With r²SCAN, we obtain for Co2Pt5Ni3 (C2/m, No. 12) a bulk modulus B_0 of 226 GPa. With PET-MAD-S 1.6+D3(BJ) (machine-learned potential), we obtain for CaPS3 (R-3, No. 148) a bulk modulus B_0 of 25 GPa. Calculations on ordered Mg0.5Zn0.5SiSbAs (C2, No. 5) with GGA-PBEsol yield a bulk modulus B_0 of 58 GPa. With PET-OMat-S (machine-learned potential), we obtain for La3GeN (P4/mbm, No. 127) a bulk modulus B_0 of 70 GPa. Calculations on ThRh2B2C (I4/mmm) with MACE-MPA-0 (machine-learned potential) yield a bulk modulus B_0 of 193 GPa. With GGA-PBEsol, we obtain for TiTaWAl (F-43m, No. 216) a bulk modulus B_0 of 191 GPa. With GGA-PBEsol, we obtain for Ti2MoC3 (Pnma) a bulk modulus B_0 of 300 GPa. Calculations on Sc6Hf3TiN8 (Cm) with MACE-MPA-0 (machine-learned potential) yield a bulk modulus B_0 of 162 GPa. Calculations on CsAlTe2 (C2/c, No. 15) with PET-MAD-S 1.6 (machine-learned potential) yield a bulk modulus B_0 of 12 GPa. Calculations on BeCdHg2Te4 (I-4) with MACE-MPA-0 (machine-learned potential) yield a bulk modulus B_0 of 38 GPa. Calculations on TaV2Fe3 (P4/mmm) with GGA-PBEsol yield a bulk modulus B_0 of 256 GPa. Calculations on FeRh2Al8 (Immm) with GGA-PBEsol (remark: not the ground state) yield a bulk modulus B_0 of 139 GPa. With GGA-PBEsol, we obtain for Sc4PdIn3 (P4/mmm, No. 123) a bulk modulus B_0 of 81 GPa. With MACE-MPA-0 (machine-learned potential), we obtain for Cd6SO5 (R3) a bulk modulus B_0 of 80 GPa. Calculations on La2Ru2Ga2C (C2/m, No. 12) with GGA-PBEsol yield a bulk modulus B_0 of 88 GPa. Calculations on Hf3TiN (Pm-3m) with SevenNet-0 (machine-learned potential) yield a bulk modulus B_0 of 174 GPa. Calculations on Zn3BiI3 (Pm, No. 6) with SevenNet-0 (machine-learned potential) yield a bulk modulus B_0 of 16 GPa. Calculations on LiNbOsSn (F-43m, No. 216) with PET-MAD-S 1.6 (machine-learned potential) yield a bulk modulus B_0 of 164 GPa. Calculations on Ta2VRu5 (Pbam, No. 55) with GGA-PBEsol yield a bulk modulus B_0 of 286 GPa. With SevenNet-l3i5+D3(BJ) (machine-learned potential), we obtain for ZrSe5 (Cmcm, No. 63) a bulk modulus B_0 of 27 GPa. With r2SCAN+rVV10, we obtain for ZrNbSe3Te (Pm) a bulk modulus B_0 of 37 GPa. Calculations on CuInTe2 (Pmn2_1, No. 31) with PET-OMat-S+D3(BJ) (machine-learned potential) yield a bulk modulus B_0 of 47 GPa. When CuInTe2 (chalcopyrite, I-42d) is measured, the bulk modulus is 36 GPa. With HSE12s, we obtain for ScAgGa (P-6m2, No. 187) a bulk modulus B_0 of 89 GPa. With GGA-PBEsol, we obtain for PdNiCu4 (P4/mmm, No. 123) a bulk modulus B_0 of 184 GPa. With HSE, we obtain for LuScC3N6 (R3, No. 146) a bulk modulus B_0 of 79 GPa. With PET-OMat-S (machine-learned potential), we obtain for Sr2N2Cl (C2/c, No. 15) a bulk modulus B_0 of 40 GPa. Calculations on Mg2Pb3S4Se (R-3m, No. 166) with PET-MAD-S 1.6 (machine-learned potential) yield a bulk modulus B_0 of 61 GPa. Calculations on AgCu2Al4 (R-3m, No. 166) with EAM (force field) yield a bulk modulus B_0 of 94 GPa. With SevenNet-l3i5 (machine-learned potential), we obtain for ZrTiNi4Si12 (C2/m) (remark: doubtful: it relaxed to a cell whose proportions differ from the given one's by over 8%) a bulk modulus B_0 of 142 GPa. Calculations on K2MgGeSe4 (I-42m, No. 121) with GGA-PBEsol yield a bulk modulus B_0 of 25 GPa. With HSE, we obtain for CuGa2PSeS (C222_1, No. 20) a bulk modulus B_0 of 77 GPa. Calculations on Ti3Fe5RuSi2Ge (Cm, No. 8) with PET-OMat-S+D3(BJ) (machine-learned potential) yield a bulk modulus B_0 of 241 GPa.